Computed values

* Pb<sub>4</sub>Se<sub>3</sub>Te (Imm2): DFT-LDA (remark: doubtful: it includes the strain energy of another functional's geometry) heat of formation -0.45 eV/atom
* Mg3Cd2BeS3Te3 (Cm): DFT (PBEsol) heat of formation -0.77 eV/atom
* SrAl4O7 (C2/c): MACE-MPA-0 (machine-learned potential) heat of formation -3.22 eV/atom
* Pb<sub>4</sub>SnSe<sub>3</sub>TeS (Pm): SOGGA heat of formation -0.44 eV/atom
* Mg<sub>2</sub>Ge<sub>3</sub>O<sub>8</sub> (C2/m): HSE06 hybrid DFT heat of formation -2.11 eV/atom
* InGaBi<sub>2</sub> (I-42d): HSE06 hybrid DFT (remark: doubtful: it includes the strain energy of another functional's geometry) heat of formation -0.05 eV/atom
* BaZn<sub>2</sub>Sb<sub>2</sub> (P-3m1): MACE-MPA-0 (machine-learned potential) heat of formation -0.50 eV/atom
* HfZrO<sub>4</sub> (HZO) (Pmn2<sub>1</sub>): DFT (PBEsol) heat of formation -3.55 eV/atom
* La8Ge3Se5 (R-3m): DFT (PBEsol) heat of formation -1.62 eV/atom
* YAlN<sub>2</sub> (Pna2<sub>1</sub>): mBEEF (remark: doubtful: it includes the strain energy of another functional's geometry) heat of formation -1.64 eV/atom
* Ti<sub>3</sub>Ir<sub>2</sub>NiInAl<sub>2</sub> (Amm2): r²SCAN+rVV10 heat of formation -0.76 eV/atom
* Fr<sub>6</sub>Rb<sub>2</sub>Cu<sub>5</sub>Ag<sub>3</sub> (Fmmm): r²SCAN+SOC (remark: doubtful: it includes the strain energy of another functional's geometry) heat of formation 0.42 eV/atom
* Cd<sub>2</sub>Zn<sub>4</sub>S<sub>2</sub>TeSe<sub>3</sub> (C2): PET-OMat-S (machine-learned potential) heat of formation -0.49 eV/atom
* La<sub>3</sub>Au<sub>2</sub>Si<sub>4</sub> (C2/m): DFT (PBEsol) heat of formation -0.89 eV/atom
* MgVO<sub>3</sub> (Cmcm): DFT (PBEsol) heat of formation -2.61 eV/atom
* YCuIn (P-62m): mBEEF (remark: doubtful: it includes the strain energy of another functional's geometry) heat of formation -0.56 eV/atom
* LiIn5S4Se4 (P-42m): SCAN+rVV10 (remark: doubtful: it includes the strain energy of another functional's geometry) heat of formation -0.78 eV/atom
* SnTe<sub>5</sub> (P2/m): HSE06 hybrid DFT (remark: doubtful: it includes the strain energy of another functional's geometry) heat of formation -0.01 eV/atom
* Mn<sub>6</sub>Co<sub>5</sub>Ge (Cmmm): r2SCAN meta-GGA heat of formation -0.22 eV/atom
* YCoAl5 (P4/mmm): PET-OMat-S (machine-learned potential) heat of formation -0.47 eV/atom
* VMnFeAl (F-43m): DFT (PBEsol) heat of formation -0.37 eV/atom
* Ba4Ru4As3PF4 (I4mm): PET-MAD-S 1.6 (machine-learned potential) heat of formation -2.15 eV/atom
* Na<sub>2</sub>ScSbS<sub>4</sub> (P2/m): WC heat of formation -1.25 eV/atom
* ZrNbW<sub>4</sub>Cr<sub>2</sub>N<sub>4</sub> (I4mm): SevenNet-0 (machine-learned potential) heat of formation -0.60 eV/atom